Calculated properties

Formula; Space group; Functional; ωp [eV]; √⟨v_F²⟩ [×10⁵ m/s]; ρλ [×10⁻¹⁶ Ω m²]; Minimum unscreened plasma frequency [eV]; ωp,max [eV]; ρλ along the most favorable axis [×10⁻¹⁶ Ω m²]
YCu3Zn2; No. 191; r2SCAN meta-GGA; 5.82; 6.14; 9.55; 4.95; 7.26; 6.56